DFT results

[r²SCAN] Lu2Si4Ta2Ti (Pnma): shear modulus = 102 GPa, Young's modulus = 250 GPa
[r²SCAN] YIr2Si2 (I4/mmm): density = 10.73 g/cm³, energy above competing phases = -95 meV/atom, cohesive energy = 6.72 eV/atom, states at Fermi level = 0.35 per eV per atom
[r²SCAN] (10-12)-oriented Re5Sc3W surface (P63/mcm): surface energy = 2.90 J/m²
[r²SCAN] (211)-oriented Ba3O5Si surface (I4/mcm) (remark: may be polar): surface energy = 0.98 J/m²
[r²SCAN+U] O4SiV (Cmcm): largest atomic moment = 0.81 μB, magnetisation = 0.00 T, lead of parallel spins over the best other order = -1 meV per magnetic atom
[r²SCAN+rVV10] AlBCdS4 (I-4): net moment = 0.00 μB per atom
[r²SCAN] (0001)-oriented K4Mo14N21 surface (P-6): surface energy = 0.66 J/m²
[r²SCAN+rVV10] I2NiSe6 (P-1): calculated band gap = 0.47 eV